DFT results

potassium tellurite in P-3, no. 147, Te-site vanadium, at the chemical potential limit most favorable to the defect / r²SCAN with HSE06 band edges / defect formation energy ΔH_D,q (q = +1, E_F = E_V): -1.47 eV / defect formation energy ΔH_D,q (q = 0, E_F = E_V): 1.64 eV / defect formation energy ΔH_D,q (q = -1, E_F = E_V): 4.33 eV
HfO2 in Pca21, Bi on Hf's site, in the growth that favours it most / r²SCAN with HSE06 band edges (remark: further charges may be stable) / defect formation energy ΔH_D,q (q = +1, E_F = E_V): -0.67 eV / defect formation energy ΔH_D,q (q = 0, E_F = E_V): 1.45 eV / defect formation energy ΔH_D,q (q = -1, E_F = E_V): 3.44 eV
Hf2ON2 in P1, no. 1, Hf-site Nb, 1a site (0.0, 0.51, 0.5), most favorable growth conditions for the defect / r²SCAN with HSE06 band edges (remark: further charges may be stable) / defect formation energy ΔH_D,q (q = +1, E_F = E_V): -1.48 eV / defect formation energy ΔH_D,q (q = 0, E_F = E_V): 1.28 eV / defect formation energy ΔH_D,q (q = -1, E_F = E_V): 4.42 eV / defect formation energy ΔH_D,q (q = -2, E_F = E_V): 7.43 eV / defect formation energy ΔH_D,q (q = -3, E_F = E_V): 10.79 eV
barium trimolybdate in P21/c, no. 14, Ba-site K, at the chemical potential limit most favorable to the defect / r²SCAN with HSE06 band edges (remark: further charges may be stable) / defect formation energy ΔH_D,q (q = +3, E_F = E_V): -2.73 eV / defect formation energy ΔH_D,q (q = +1, E_F = E_V): 0.28 eV / defect formation energy ΔH_D,q (q = -1, E_F = E_V): 2.84 eV
In4Sn3O12 in P1, Cr on Sn's site, site 1a at 0.4 0.69 0.86, in the growth that favours it most / r²SCAN with HSE06 band edges / defect formation energy ΔH_D,q (q = +1, E_F = E_V): -1.07 eV / defect formation energy ΔH_D,q (q = 0, E_F = E_V): 0.75 eV
double perovskite Ba2MgWO6 in Fm-3m, W vacancy, in the growth that favours it most / r²SCAN with HSE06 band edges / defect formation energy ΔH_D,q (q = +3, E_F = E_V): 1.48 eV / defect formation energy ΔH_D,q (q = +2, E_F = E_V): 3.11 eV / defect formation energy ΔH_D,q (q = +1, E_F = E_V): 4.78 eV / defect formation energy ΔH_D,q (q = -1, E_F = E_V): 8.74 eV
HfZr3O8 in P1, Zr on Hf's site, in the growth that favours it most / r²SCAN with HSE06 band edges (remark: further charges may be stable) / defect formation energy ΔH_D,q (q = +2, E_F = E_V): -1.13 eV / defect formation energy ΔH_D,q (q = 0, E_F = E_V): -0.01 eV
Y5ScN6 in C2/m, no. 12, interstitial N, at the chemical potential limit most favorable to the defect / r²SCAN with HSE06 band edges (remark: further charges may be stable) / defect formation energy ΔH_D,q (q = +3, E_F = E_V): 1.82 eV
YZnAsO in P4/nmm, N on O's site, in the growth that favours it most / r²SCAN with HSE06 band edges / defect formation energy ΔH_D,q (q = 0, E_F = E_V): 1.30 eV
PZT 50/50 in R3m, no. 160, Ti-site Ni, at the chemical potential limit most favorable to the defect / r²SCAN with HSE06 band edges / defect formation energy ΔH_D,q (q = +2, E_F = E_V): 1.07 eV
fergusonite yttrium niobate, interstitial Nb, at the chemical potential limit most favorable to the defect / r²SCAN with HSE06 band edges / defect formation energy ΔH_D,q (q = +5, E_F = E_V): -12.24 eV / defect formation energy ΔH_D,q (q = +4, E_F = E_V): -9.63 eV / defect formation energy ΔH_D,q (q = +3, E_F = E_V): -6.98 eV / defect formation energy ΔH_D,q (q = +2, E_F = E_V): -4.01 eV / defect formation energy ΔH_D,q (q = +1, E_F = E_V): -0.48 eV / defect formation energy ΔH_D,q (q = 0, E_F = E_V): 3.29 eV
Ga2GeO5 in Cmcm, Fe on Ga's site, in the growth that favours it most / r²SCAN with HSE06 band edges (remark: further charges may be stable) / defect formation energy ΔH_D,q (q = +3, E_F = E_V): -2.31 eV / defect formation energy ΔH_D,q (q = 0, E_F = E_V): 0.15 eV
BaNiO2 in Cmcm, no. 63, Ba on the Ni site, at the chemical potential limit most favorable to the defect / r²SCAN with HSE06 band edges (remark: further charges may be stable) / defect formation energy ΔH_D,q (q = 0, E_F = E_V): 2.93 eV
Ba2SrSeO6 in Fm-3m, no. 225, Ba-site La, at the chemical potential limit most favorable to the defect / r²SCAN with HSE06 band edges / defect formation energy ΔH_D,q (q = +1, E_F = E_V): -0.51 eV
Na2LuMoO4(PO4) in Ibca, no. 73, interstitial O, at the chemical potential limit most favorable to the defect / r²SCAN with HSE06 band edges / defect formation energy ΔH_D,q (q = +2, E_F = E_V): 0.11 eV / defect formation energy ΔH_D,q (q = +1, E_F = E_V): 0.56 eV
wurtzite gallium nitride in P63mc, no. 186, Ga-site K, at the chemical potential limit most favorable to the defect / r²SCAN with HSE06 band edges / defect formation energy ΔH_D,q (q = +1, E_F = E_V): 5.90 eV / defect formation energy ΔH_D,q (q = 0, E_F = E_V): 6.75 eV / defect formation energy ΔH_D,q (q = -1, E_F = E_V): 7.90 eV / defect formation energy ΔH_D,q (q = -2, E_F = E_V): 9.67 eV